DFT-PBEsol run on Sc3AlSe3S3 (R3) finished: formation energy from the elements = -1.6 eV/atom
AM05 run on BaSrAgP (barium strontium silver phosphide) (F-43m) (remark: without LO-TO splitting) finished: highest phonon wavenumber at q = 0 (without LO–TO splitting) = 141 1/cm
SCAN+rVV10 run on RbNa2VO4 (rubidium sodium vanadium oxide) (I-42m) finished: formation energy from the elements = -2.4 eV/atom
MACE-MPA-0 (machine-learned potential) run on Y2Sc2InN5 (yttrium scandium indium nitride) (C2) finished: volume = 13 Å3/atom
BEEF-vdW run on LaMg5 intermetallic (F-43m) finished: volume = 26 Å3/atom
hybrid DFT (HSE06) run on γ-TiAl (P4/mmm), +0.5% uniaxial strain along [001] finished: computed E_gap = 0.0 eV [experiment: unstrained TiAl (phase not stated): band gap = 0 eV (metallic, no gap)]
DFT-PBEsol run on Pd3Au3In2 intermetallic (Pmmm) (remark: doubtful: two programs disagree under PBEsol) finished: optical constant n at 193 nm = 1.508
hybrid DFT (HSE06) run on RaPtCl6 (radium platinum chloride) (R-3m), +1.5% equibiaxial strain in (0001) finished: strain along the (0001) plane normal = -0.694 %
DFT (r2SCAN) run on SiSn (F-43m) (remark: doubtful) finished: average electron effective mass = 0.14 m_e
rev-vdW-DF2 run on Ru2NiCuAl2 (P4mm), at 20 GPa finished: mean density of states in a window of roughly ±0.4 eV centred on E_F = 0.782 states/eV per atom
DFT-PBEsol run on Ba3Bi2Sb4 (barium bismuth antimonide) (C2/c) finished: formation energy from the elements = -0.6 eV/atom
DFT-PBEsol run on In5Ga2NSb6 (R3m) finished: formation energy from the elements = 0.1 eV/atom
DFT-PBEsol run on NbMoWPt2Si6 (P1), P1 order with 0% unlike pairs finished: volume = 14 Å3/atom
HISS run on Ru4CuGa5 intermetallic (P4/mmm) finished: computed E_gap = 0.0 eV
Stillinger-Weber (force field) run on Hg3ZnSTe3 (R3m) (remark: without LO-TO splitting) finished: highest phonon wavenumber at q = 0 (without LO–TO splitting) = 323 1/cm
rev-vdW-DF2 run on Ge3Te4 (R-3m), at 1 GPa finished: volume = 27 Å3/atom